Calculated properties

Compound, Symmetry, System, Functional, Remark, Result
cubic Y2O3, -, "Hf-N pair (Hf_Y–N_O), ground-state structure at each charge state q", DD-r2SCAN, the supercell may bias an open shell's anisotropy; not checked against measurements, "P_min (q = +1, EF at VBM), lowest principal value of the elastic dipole tensor Pij (P > 0 for expansion) -7.5 eV; intermediate principal value of the elastic dipole tensor (positive = expansive) for charge state +1, Fermi level at the VBM -4.3 eV; largest elastic dipole eigenvalue at charge +1, Fermi energy at the valence-band maximum (positive if the lattice expands) -3.0 eV"
HfZrO4, Pc, "Sc-Y pair (Sc_Hf–Y_Hf), ordered alloy, lowest-energy configuration for each charge state", DD-r2SCAN, not checked against measurements, "minimum principal component of the elastic dipole tensor for q = 0 (positive = expansive) 9.8 eV; P2 (q = 0), elastic dipole tensor eigenvalue with P1 ≤ P2 ≤ P3 (positive for expansion) 18.0 eV; largest principal value of the elastic dipole tensor in charge state 0 (positive for lattice expansion) 24.8 eV"
cubic MgO, Fm-3m, "N-Ti pair (N_O–Ti_Mg), ground-state structure at each charge state q", r2SCAN, the supercell may bias an open shell's anisotropy; not checked against measurements, "P_min (q = -1, EF at VBM), lowest principal value of the elastic dipole tensor Pij (P > 0 for expansion) 7.4 eV; intermediate principal value of the elastic dipole tensor (positive = expansive) for charge state -1, Fermi level at the VBM 7.8 eV; largest elastic dipole eigenvalue at charge -1, Fermi energy at the valence-band maximum (positive if the lattice expands) 9.7 eV"
rhombohedral perovskite LaAlO3, -, "F-N pair (F_O–N_O), ground-state structure at each charge state q", HSE06, "rough, as the host's stress is far from linear; not checked against measurements", "minimum principal component of the elastic dipole tensor for q = 0 (positive = expansive) 1.1 eV; P2 (q = 0), elastic dipole tensor eigenvalue with P1 ≤ P2 ≤ P3 (positive for expansion) 2.9 eV; largest principal value of the elastic dipole tensor in charge state 0 (positive for lattice expansion) 8.3 eV"
cubic GaAs, -, "Zn-vacancy pair (Zn_Ga–Vac_Ga), in the lowest-energy configuration along its migration path", PBEsol, the pair may not be bound; a rival form or path lies close; the same calculation in r2SCAN missed its lab check, "P_min (q = -4, EF at VBM), lowest principal value of the elastic dipole tensor Pij (P > 0 for expansion) -8.0 eV; intermediate principal value of the elastic dipole tensor (positive = expansive) for charge state -4, Fermi level at the VBM -7.4 eV; largest elastic dipole eigenvalue at charge -4, Fermi energy at the valence-band maximum (positive if the lattice expands) -7.4 eV"
cubic Sc2O3, -, "N interstitial, in the lowest-energy configuration along its migration path", PBEsol, a rival form or path lies close; not checked against measurements, "P_min (q = +3, EF at VBM), lowest principal value of the elastic dipole tensor Pij (P > 0 for expansion) 12.6 eV; intermediate principal value of the elastic dipole tensor (positive = expansive) for charge state +3, Fermi level at the VBM 15.2 eV; largest elastic dipole eigenvalue at charge +3, Fermi energy at the valence-band maximum (positive if the lattice expands) 15.3 eV"
o-HfO2, Pca21, "Si-Sr pair (Si_Hf–Sr_Hf), ground-state structure at each charge state q", HSE06, not checked against measurements, "P_min (q = -2, EF at VBM), lowest principal value of the elastic dipole tensor Pij (P > 0 for expansion) -0.3 eV; intermediate principal value of the elastic dipole tensor (positive = expansive) for charge state -2, Fermi level at the VBM 19.4 eV; largest elastic dipole eigenvalue at charge -2, Fermi energy at the valence-band maximum (positive if the lattice expands) 26.9 eV"
β-Ga2O3, C2/m, "Al-Mg pair (Al_Ga–Mg_Ga), ground-state structure at each charge state q", HSE06, the supercell may bias an open shell's anisotropy; not checked against measurements, "minimum principal component of the elastic dipole tensor for q = 0 (positive = expansive) -0.4 eV; P2 (q = 0), elastic dipole tensor eigenvalue with P1 ≤ P2 ≤ P3 (positive for expansion) 0.8 eV; largest principal value of the elastic dipole tensor in charge state 0 (positive for lattice expansion) 1.4 eV"
c-Si, -, "As-S pair (As_Si–S_Si), ground-state structure at each charge state q", DD-r2SCAN, -, "minimum principal component of the elastic dipole tensor for q = 0 (positive = expansive) -2.6 eV; P2 (q = 0), elastic dipole tensor eigenvalue with P1 ≤ P2 ≤ P3 (positive for expansion) -2.6 eV; largest principal value of the elastic dipole tensor in charge state 0 (positive for lattice expansion) 9.4 eV"
wurtzite GaN, P63mc, "interstitial Mo, in the lowest form on its migration path", r2SCAN, a rival form or path lies close; the supercell may bias an open shell's anisotropy; not checked against measurements, "P_min (q = +2, EF at VBM), lowest principal value of the elastic dipole tensor Pij (P > 0 for expansion) 16.9 eV; intermediate principal value of the elastic dipole tensor (positive = expansive) for charge state +2, Fermi level at the VBM 23.6 eV; largest elastic dipole eigenvalue at charge +2, Fermi energy at the valence-band maximum (positive if the lattice expands) 29.2 eV"
alpha-Al2O3, -, "Sc-on-Al substitution, ground-state structure at each charge state q", DD-r2SCAN, the supercell may bias an open shell's anisotropy; not checked against measurements, "P_min (q = +1, EF at VBM), lowest principal value of the elastic dipole tensor Pij (P > 0 for expansion) 13.4 eV; intermediate principal value of the elastic dipole tensor (positive = expansive) for charge state +1, Fermi level at the VBM 15.6 eV; largest elastic dipole eigenvalue at charge +1, Fermi energy at the valence-band maximum (positive if the lattice expands) 21.1 eV"
4H-SiC, P63mc, "Si on C's site next to interstitial N, in its lowest form at each charge", HSE06, the pair may not be bound; not checked against measurements, "P_min (q = -1, EF at VBM), lowest principal value of the elastic dipole tensor Pij (P > 0 for expansion) 30.1 eV; intermediate principal value of the elastic dipole tensor (positive = expansive) for charge state -1, Fermi level at the VBM 33.6 eV; largest elastic dipole eigenvalue at charge -1, Fermi energy at the valence-band maximum (positive if the lattice expands) 48.4 eV"
zinc-blende ZnS, F-43m, "Be on Zn's site next to a vacancy of Zn, in the lowest form on its migration path", HSE06, not checked against measurements, "P_min (q = -2, EF at VBM), lowest principal value of the elastic dipole tensor Pij (P > 0 for expansion) -9.7 eV; intermediate principal value of the elastic dipole tensor (positive = expansive) for charge state -2, Fermi level at the VBM -9.2 eV; largest elastic dipole eigenvalue at charge -2, Fermi energy at the valence-band maximum (positive if the lattice expands) -8.1 eV"
bixbyite In2O3, -, "N-Sn pair (N_O–Sn_In), ground-state structure at each charge state q", r2SCAN, the supercell may bias an open shell's anisotropy; not checked against measurements, "P_min (q = +1, EF at VBM), lowest principal value of the elastic dipole tensor Pij (P > 0 for expansion) -1.0 eV; intermediate principal value of the elastic dipole tensor (positive = expansive) for charge state +1, Fermi level at the VBM 0.0 eV; largest elastic dipole eigenvalue at charge +1, Fermi energy at the valence-band maximum (positive if the lattice expands) 2.2 eV"
low quartz (SiO2), -, "Hf-Hf pair (Hf_Si–Hf_Si), ground-state structure at each charge state q", DD-r2SCAN, the pair may not be bound; not checked against measurements, "minimum principal component of the elastic dipole tensor for q = 0 (positive = expansive) 5.5 eV; P2 (q = 0), elastic dipole tensor eigenvalue with P1 ≤ P2 ≤ P3 (positive for expansion) 6.0 eV; largest principal value of the elastic dipole tensor in charge state 0 (positive for lattice expansion) 16.4 eV"
hexagonal La2O3, P-3m1, "Hf-Zr pair (Hf_La–Zr_La), ground-state structure at each charge state q", r2SCAN, not checked against measurements, "minimum principal component of the elastic dipole tensor for q = 0 (positive = expansive) -16.1 eV; P2 (q = 0), elastic dipole tensor eigenvalue with P1 ≤ P2 ≤ P3 (positive for expansion) -6.1 eV; largest principal value of the elastic dipole tensor in charge state 0 (positive for lattice expansion) -1.1 eV"
wurtzite BeO, -, "S interstitial, in the lowest-energy configuration along its migration path", r2SCAN, a rival form or path lies close; not checked against measurements, "P_min (q = +2, EF at VBM), lowest principal value of the elastic dipole tensor Pij (P > 0 for expansion) 22.8 eV; intermediate principal value of the elastic dipole tensor (positive = expansive) for charge state +2, Fermi level at the VBM 24.8 eV; largest elastic dipole eigenvalue at charge +2, Fermi energy at the valence-band maximum (positive if the lattice expands) 39.2 eV"
diamond (C), -, "Mg-N pair (Mg_C–N_C), ground-state structure at each charge state q", HSE06, -, "P_min (q = -1, EF at VBM), lowest principal value of the elastic dipole tensor Pij (P > 0 for expansion) 28.8 eV; intermediate principal value of the elastic dipole tensor (positive = expansive) for charge state -1, Fermi level at the VBM 29.7 eV; largest elastic dipole eigenvalue at charge -1, Fermi energy at the valence-band maximum (positive if the lattice expands) 29.7 eV"
monoclinic ZrO2, -, "Sr-F pair (Sr_Zr–F_i), ground-state structure at each charge state q", HSE06, not checked against measurements, "P_min (q = -3, EF at VBM), lowest principal value of the elastic dipole tensor Pij (P > 0 for expansion) 13.3 eV; intermediate principal value of the elastic dipole tensor (positive = expansive) for charge state -3, Fermi level at the VBM 18.8 eV; largest elastic dipole eigenvalue at charge -3, Fermi energy at the valence-band maximum (positive if the lattice expands) 28.2 eV"